Computed values

Formula & Space group & Functional & Density of states N(E) averaged over approximately E_F ± 0.2 eV [states/eV per atom] & Spin polarisation of the electronic states near the Fermi level [%] & Largest atomic spin magnetic moment [Bohr magnetons] \\
\hline
tetragonal Al₂RuRh₄Cr & P4/mmm & LDA & 0.884 & 5.81 & 1.750 \\